Simulation summary

formula; space group; system; method; remark; result
monoclinic Ni6Pt2Fe(1 0 0) slab; C2/m; t_film = 7.7 Å; HSE06; -; "density of states within about 0.2 eV of the Fermi level 0.283 states/eV per atom; spin polarisation near the Fermi level -20.25 %; largest spin moment on one atom 3.427 μB"
Pd4Au3Sn2; C2/m; (010) surface, 6.2 Å film; WC; doubtful; density of states within about 0.2 eV of the Fermi level 0.359 states/eV per atom
monoclinic AuAsTe; C2/m; -; PBEsol; -; density of states within about 0.2 eV of the Fermi level 0.279 states/eV per atom
SrGaBi; Pnma; (100) surface, 12.5 Å film; rev-vdW-DF2; -; density of states within about 0.2 eV of the Fermi level 0.353 states/eV per atom
Zn2AuZr; -; (110) slab, ca. 9 Å thick; r2SCAN; doubtful; density of states within about 0.2 eV of the Fermi level 0.450 states/eV per atom
tetragonal Mo4VGeSi2(1 0 1) slab; I4/mcm; t_film = 6.5 Å; PBEsol; -; density of states within about 0.2 eV of the Fermi level 0.817 states/eV per atom
tetragonal SnGa2Pt7; I4/mmm; -; r²SCAN+SOC; -; density of states within about 0.2 eV of the Fermi level 0.312 states/eV per atom
tetragonal Ag2MgBa3(1 1 0) slab; P4/mmm; t_film = 11.4 Å; HSE06; -; density of states within about 0.2 eV of the Fermi level 0.961 states/eV per atom
tetragonal PtRhMo(1 1 0) slab; I4mm; t_film = 3.9 Å; r2SCAN; -; density of states within about 0.2 eV of the Fermi level 1.007 states/eV per atom
tetragonal Mo5Ta3(1 0 0) slab; I4/mmm; t_film = 11.2 Å; r2SCAN; doubtful; density of states within about 0.2 eV of the Fermi level 0.693 states/eV per atom
tetragonal AlNiPt2Co2(1 1 0) slab; P4mm; t_film = 7.6 Å; r2SCAN; doubtful; "density of states within about 0.2 eV of the Fermi level 0.711 states/eV per atom; spin polarisation near the Fermi level -40.99 %"
trigonal Ag7Pd2(10-10) slab; P-31m; t_film = 12.8 Å; PBEsol; doubtful; density of states within about 0.2 eV of the Fermi level 0.400 states/eV per atom
delta-Ni2Al3(11-20) slab; -; t_film = 6.0 Å; PBEsol; doubtful; density of states within about 0.2 eV of the Fermi level 0.517 states/eV per atom
Ru3TaGe2; -; (101) slab, thickness ≈ 11 Å, indices referred to the ordered cell, Pt substituted for the outermost Ru; optB88-vdW; -; density of states within about 0.2 eV of the Fermi level 0.501 states/eV per atom
hexagonal PtSc6Te2(10-10) slab; P-62m; t_film = 13.4 Å; LDA; -; density of states within about 0.2 eV of the Fermi level 1.177 states/eV per atom
tetragonal Cu2RuHf3; P4/mmm; -; optB88-vdW; -; density of states within about 0.2 eV of the Fermi level 0.992 states/eV per atom
monoclinic In5Cu2Sr; C2/m; -; BEEF-vdW; -; density of states within about 0.2 eV of the Fermi level 0.315 states/eV per atom
trigonal La2Ag2SiSn; P3m1; -; SG4; -; density of states within about 0.2 eV of the Fermi level 0.205 states/eV per atom
tetragonal BiZrY; I4/mmm; -; r²SCAN+SOC; -; density of states within about 0.2 eV of the Fermi level 0.975 states/eV per atom
NiAs-type NbS(10-10) slab; P6_3/mmc; t_film = 14.1 Å; HSE12s; -; density of states within about 0.2 eV of the Fermi level 0.503 states/eV per atom
orthorhombic NiZrSi(1 0 0) slab; Imm2; t_film = 3.9 Å; PBEsol; -; density of states within about 0.2 eV of the Fermi level 1.142 states/eV per atom
CoCu2Al3; P3m1; -; r2SCAN; -; "density of states within about 0.2 eV of the Fermi level 0.415 states/eV per atom; spin polarisation near the Fermi level -20.74 %; largest spin moment on one atom 1.056 μB"
TaW6; I4/mmm; (100) surface, 7.9 Å film; PBEsol; -; density of states within about 0.2 eV of the Fermi level 1.041 states/eV per atom
monoclinic W3Nb4(0 1 0) slab; Cm; t_film = 8.0 Å; PBEsol; -; density of states within about 0.2 eV of the Fermi level 1.030 states/eV per atom